crystal	space group	case	theory	remark	result
BaNb7O9	P4/mmm	-	phonons alone in PBEsol, at 300 K	-	300 K mean free path of conduction electrons 8.2 nm
Ni7Zn2Ga3(110) surface	No. 69	treated as non-magnetic	r²SCAN	-	work function φ 4.9 eV
ZnBeTe2	I-42d	temperature: 300	HSE06	-	maximum directional lattice thermal conductivity κ_lat at T = 300 K (BTE with HSE06 force constants) 16.53 W/mK; orientation-averaged phonon thermal conductivity at 300 K excluding phonon-isotope scattering (BTE with the HSE06 hybrid functional) 17.17 W/mK; relative contribution of four-phonon processes to the scattering of heat-carrying modes at 300 K, from the Boltzmann transport equation with HSE06 8.9 %; phonon mean free path at 50% cumulative lattice thermal conductivity at 300 K (BTE, HSE06) 190.7 nm; a-axis lattice thermal conductivity at 300 K (BTE, HSE06) 16.53 W/mK; bb component of the lattice thermal conductivity tensor at 300 K (BTE with HSE06 force constants) 16.53 W/mK
Ra3Ru2O9	No. 167	-	r²SCAN	-	V/N 15 Å³ per atom
chalcopyrite BeSiAs2	-	temperature: 300	HSE06	-	component of the lattice thermal conductivity tensor along c at 300 K (DFT-HSE06, BTE) 140.33 W/mK
NaSnN	No. 186	-	Boltzmann equation in r2SCAN+rVV10	-	relative coherence contribution to the lattice thermal conductivity at 300 K (BTE, r2SCAN) 0.49 %; κ_ph anisotropy ratio (max/min, 300 K, r2SCAN-BTE) 4.67; lattice contribution to the thermal conductivity along the least conducting axis at 300 K, calculated by solving the BTE with the r²SCAN functional 4.56 W/mK; average phonon broadening relative to mode frequency at 300 K from the BTE with the r2SCAN functional 1.13 %; κ_l,avg (300 K, phonon BTE, r2SCAN) 15.72 W/mK; r²SCAN+rVV10 κ_l,avg at T = 300 K and grain size d = 20 nm 5.62 W/mK
Ca3AlAs3	No. 62	-	Boltzmann equation in the hybrid HSE06	-	ratio of coherences' conductivity κ_C to total lattice thermal conductivity at 300 K (Boltzmann equation, HSE06) 10.42 %; ratio of largest to smallest principal lattice thermal conductivity at 300 K from the phonon Boltzmann equation at the HSE06 level 2.40; phonon thermal conductivity κ_ph at 300 K in the direction of poorest heat conduction, calculated with HSE06 1.45 W/mK; HSE06-BTE average phonon linewidth normalized by frequency at 300 K 1.42 %; average κ_L at 300 K (HSE06, BTE) 2.21 W/mK
Ga2BiAs	No. 122	-	Boltzmann equation in r2SCAN+rVV10	-	relative coherence contribution to the lattice thermal conductivity at 300 K (BTE, r2SCAN) 0.97 %; average phonon broadening relative to mode frequency at 300 K from the BTE with the r2SCAN functional 0.92 %
trigonal bismuth orthophosphate(10-12) surface	-	-	r2SCAN+rVV10	perhaps lowered by a distortion	surface energy 0.8 J m-2
SrCd2P2	No. 164	-	r²SCAN	-	κ_L along a at 300 K (BTE, r2SCAN) 4.46 W/mK; BTE-calculated b-direction phonon thermal conductivity κ_ph at 300 K in r2SCAN 4.46 W/mK; c-axis κ_lat at 300 K from first-principles Boltzmann transport (r²SCAN) 3.46 W/mK; κ-weighted median phonon MFP (r2SCAN, BTE, 300 K) 49.3 nm; Tr(κ_L)/3 of the isotopically pure material at 300 K (BTE, r2SCAN functional) 4.23 W/mK; four-phonon (4ph) share of scattering among the phonons responsible for heat transport at 300 K from the Peierls–Boltzmann equation in r2SCAN 13.0 %
Cs2(O2)Br	C2/m	-	rev-vdW-DF2	-	ΔH_f -1.3 eV/atom
RuAsTe	No. 14	-	r²SCAN	-	net spin moment 0.0 μB per atom
Zr3MoN6	No. 36	-	Boltzmann equation in r2SCAN	-	relative coherence contribution to the lattice thermal conductivity at 300 K (BTE, r2SCAN) 6.79 %; κ_ph anisotropy ratio (max/min, 300 K, r2SCAN-BTE) 1.56; lattice contribution to the thermal conductivity along the least conducting axis at 300 K, calculated by solving the BTE with the r²SCAN functional 5.02 W/mK; average phonon broadening relative to mode frequency at 300 K from the BTE with the r2SCAN functional 1.73 %; κ_l,avg (300 K, phonon BTE, r2SCAN) 6.79 W/mK; r²SCAN κ_l,avg at T = 300 K and grain size d = 20 nm 2.78 W/mK
GaSiO3	No. 162	-	r2SCAN0, of the electrons alone, at long wavelengths	-	refractive index anisotropy (Δn) 0.046; index of refraction (n) 1.758
NaLi2La7Fe2O16	No. 8	-	HSE06	-	calculated band gap E_g 3.3 eV
CuIn2PSe2	No. 119	-	HSE06+D3	-	V/N 24 Å³ per atom
CrPtAl	No. 194	-	r2SCAN+DMFT at 600 K with a fixed double counting	-	resistivity change with the assumed scattering rate scaled by 0.1 9 %; thermoelectric power factor S²σ of the paramagnetic phase at 600 K from DMFT 0.0 μW/(cm K²); κ_e(600 K) from paramagnetic DMFT 13.7 W/mK
L12 Pd3Pb	-	-	r²SCAN	-	incompressibility 146 GPa
LuWO4	No. 2	-	r2SCAN+U, of the electrons alone, at long wavelengths	-	refractive index anisotropy (Δn) 0.502; index of refraction (n) 2.371
HgCd3Te4	No. 215	-	r²SCAN	-	net spin moment 0.0 μB per atom
AlTiN2	No. 166	-	r²SCAN	-	incompressibility 281 GPa
Y2FeCrO6	No. 14	-	HSE06	-	calculated band gap E_g 3.5 eV
Ti2B3	No. 63	-	r²SCAN	-	ΔH_f -1.0 eV/atom
Sr5P8	No. 12	-	r2SCAN's bands fitted to HSE06's (with spin-orbit coupling)	-	HSE06+SOC band gap of the bands used 1.83 eV